{"compound": "Al5Mg", "space_group": "C2/m, no. 12", "method": "DFT (PBE)", "unit-cell edge length a [Å]": 5.034, "lattice parameter b [Å]": 8.781, "lattice constant c [Å]": 4.987, "D_calc [g/cm³]": 2.529, "nearest-neighbor distance averaged over all atoms [Å]": 2.881, "average distance between Mg and its 12 nearest neighbours [Å]": 2.916}
{"compound": "Al2GaInO6", "space_group": "Cm, no. 8", "method": "SCAN", "orientationally averaged effective hole mass (harmonic average) [m₀]": 4.945}
{"compound": "Hf5CN4", "space_group": "R-3m, no. 166", "system": "neutral vacant Hf site (Va_Hf) (site 3 of 3), 30-atom cell", "method": "DFT (PBE)", "average outward displacement of the defect's nearest neighbors [Å]": 0.075, "largest displacement of a host atom [Å]": 0.077}
{"compound": "Zn2CdMgO4", "space_group": "Amm2, no. 38", "method": "DFT (PBE)", "average distance between Cd and its 4 nearest neighbours [Å]": 2.201}
{"compound": "TaSi4C5", "space_group": "P3m1, no. 156", "system": "substitutional P on the Si site (P_Si) (site 1 of 4), 1 in 16", "method": "r2SCAN meta-GGA", "remark": "doubtful: the average over energy may be far from the value at the Fermi level itself, and can even change the other way", "N(E) within ~0.4 eV of EF [states/eV per atom]": 0.169}
{"compound": "(11-20)-oriented ZnMgO2 surface", "space_group": "P3m1, no. 156", "system": "9.9 Å film", "method": "DFT (PBE)", "nearest-neighbor distance averaged over all atoms [Å]": 1.950, "geometric slab thickness excluding atomic radii [Å]": 8.319, "minimum nearest-neighbour distance [Å]": 1.888}
{"compound": "Re2Na2AsP", "space_group": "P4mm, no. 99", "system": "neutral vacant P site (Va_P), under +3% of biaxial strain in the (001) plane, 24-atom cell", "method": "DFT (PBE)", "average outward displacement of the defect's nearest neighbors [Å]": -0.265, "largest displacement of a host atom [Å]": 0.514}
{"compound": "(100)-oriented GaRu2P surface", "space_group": "P2_1, no. 4", "system": "9.4 Å film", "method": "DFT (PBE)", "work function [eV]": 4.60}